Computed values

With r²SCAN+rVV10, we obtain for the reaction Mo(MeCp)(CO)2(NO) → Mo(MeCp)(CO)(NO)* + CO (Mo(MeCp)(CO)2(NO) = dicarbonyl(methylcyclopentadienyl)(nitrosyl)molybdenum) at a full inhibitor layer of (dimethylamino)trimethylsilane (bound by SiMe3(NMe2) + H* → SiC3H9* + C2H7N; 2.8 per nm²), less one molecule per cell, on a-SiO2 with a surface OH coverage of 4.1 per nm² (1.45 nm² periodic slab model) (remark: an unconfirmed saddle; one patch of a glass that a learned potential made; the slab has a lower form) a Bader charge of the reacting O atom at the transition state of -1.67 e, a Bader charge of the reacting Mo atom at the transition state of 1.49 e and a Bader charge of the reacting C atom at the transition state of 1.13 e.
Calculations on the reaction O-[C3H9Si]* + LaCp3 → O-La(C5H5)2* + [C3H9Si]C5H5 (LaCp3 = tris(cyclopentadienyl)lanthanum) at a full inhibitor layer of (dimethylamino)trimethylsilane (bound by SiMe3(NMe2) + H* → SiC3H9* + C2H7N; 2.5 per nm²) on a-HfO2 with a surface OH coverage of 6.7 per nm² (1.19 nm² periodic slab model) with r²SCAN+rVV10 (remark: one patch of a glass that a learned potential made) yield a Bader charge of the reacting O atom at the transition state of -1.37 e, a Bader charge of the reacting Si atom at the transition state of 2.85 e, a Bader charge of the reacting La atom at the transition state of 1.91 e and a Bader charge of the reacting C atom at the transition state of -0.49 e.